Computed values

DFT-PBEsol run on monoclinic Ga5PNAs2Sb in No. 8 finished: E_f = -0.2 eV/atom
hybrid DFT (HSE06) run on orthorhombic TaHf3SiGe in No. 39 finished: E_f = -0.7 eV/atom
hybrid DFT (HSE06) run on triclinic Al2Cu2Se2TeS in No. 1 (remark: doubtful: it includes the strain energy of another functional's geometry) finished: E_f = -0.8 eV/atom
PBEsol+D3(BJ) run on monoclinic La3NTe3 in No. 12 (remark: doubtful: it includes the strain energy of another functional's geometry) finished: E_f = -1.6 eV/atom
N12 run on Ba4Zn2As2BiSb in Pm (remark: doubtful: it includes the strain energy of another functional's geometry) finished: E_f = -0.7 eV/atom
optB86b-vdW run on trigonal ordered HfS1.5Se0.5 in No. 164, two-dimensional structure, 1-layer (remark: doubtful: it includes the strain energy of another functional's geometry) finished: E_f = -1.6 eV/atom
AM05 run on orthorhombic VTiNb2S8 in No. 65 (remark: doubtful: it includes the strain energy of another functional's geometry) finished: E_f = -1.0 eV/atom
BEEF-vdW run on cubic Mn2TiSb in No. 225 (remark: doubtful: it includes the strain energy of another functional's geometry) finished: E_f = -0.2 eV/atom
SevenNet-0 (machine-learned potential) run on rhombohedral Au2GeSb in No. 166 (remark: doubtful: it relaxed to a cell whose proportions differ from the given one's by over 8%) finished: E_f = 0.1 eV/atom
r2SCAN+rVV10 run on trigonal GaIn5Se3S3 in No. 156 (remark: doubtful: it includes the strain energy of another functional's geometry) finished: E_f = -0.7 eV/atom
DFT-PBEsol run on trigonal Nb2LiNaSe4 in No. 164 finished: E_f = -1.1 eV/atom
PET-OMAD-S (machine-learned potential) run on monoclinic In2Nb5 in No. 12 finished: E_f = 0.0 eV/atom
MACE-MPA-0 (machine-learned potential) run on Sr3BeN2O in P4/mmm finished: E_f = -1.4 eV/atom
MACE-MPA-0 (machine-learned potential) run on NiAs-type barium oxide in No. 194 finished: E_f = -2.6 eV/atom [expt.: BaO (rock-salt, Fm-3m): formation enthalpy = -133.4 kcal/mol (298 K)]
DFT-PBEsol run on orthorhombic CuAg7 in No. 65 finished: E_f = 0.0 eV/atom
DFT-PBEsol run on La2Y2BiSb in Imma finished: E_f = -0.8 eV/atom
r2SCAN+SOC run on monoclinic WTaS2Se2 in No. 8 (remark: doubtful: it includes the strain energy of another functional's geometry) finished: E_f = -0.9 eV/atom
DFT-PBEsol run on cubic AlBa3O in No. 221 finished: E_f = -1.1 eV/atom
DFT-PBEsol run on tetragonal Ni3RuY4 in No. 123 finished: E_f = -0.4 eV/atom
PET-OMAD-S (machine-learned potential) run on monoclinic ordered WGe0.5Si1.5 in No. 11 finished: E_f = -0.3 eV/atom
DFT-PBEsol run on In5Ge in Cmmm finished: E_f = 0.1 eV/atom
WC run on monoclinic InAl2YN4 in No. 10 finished: E_f = -1.1 eV/atom
DFT-PBEsol run on cubic Zn2HfMg in No. 225 finished: E_f = -0.1 eV/atom
DFT (r2SCAN) run on orthorhombic Al7Ag5Sr in No. 44 finished: E_f = -0.2 eV/atom